DFT results

- Cd4SnSe5 in I4/mmm, under uniaxial strain of +0.75% in the [110] direction: DFT (r2SCAN) ⟨ε⊥⟩ -0.199 %
- chalcopyrite CdSiAs2 in I-42d, +1% uniaxial strain along [001]: hybrid DFT (HSE06) ⟨ε⊥⟩ -0.344 %